formula	symmetry	functional	relative energy of the chalcopyrite form [meV per atom]
TiZnN2	#166	r²SCAN	-101